MgCu3O4 [P3m1] was studied in DFT (PBEsol), where its formation energy equals -1.01 eV/atom.
Within MACE-MPA-0 (machine-learned potential), AuCuSn2 [P-3m1] is found to have a formation energy of -0.10 eV/atom.
Within MACE-MPA-0 (machine-learned potential), CoPdNiSi6 [P3m1] is found to have a formation energy of -0.34 eV/atom.
Sc4In3N7 [R-3m] (R-3m order with 29% unlike pairs) was studied in DFT (PBE), where its formation energy equals -0.94 eV/atom.
Within SevenNet-0 (machine-learned potential), TiRe7 [P2/m] is found to have a formation energy of -0.10 eV/atom.
MgCd4O5 [R3m] was studied in SevenNet-l3i5+D3(BJ) (machine-learned potential), where its formation energy equals -1.31 eV/atom.
Within DFT (PBE), YAl3O6 [R3] (remark: doubtful: it includes the strain energy of another functional's geometry) is found to have a formation energy of -3.04 eV/atom.
Within MACE-MPA-0 (machine-learned potential), BaSrZrPbO6 [Pmmm] is found to have a formation energy of -2.58 eV/atom.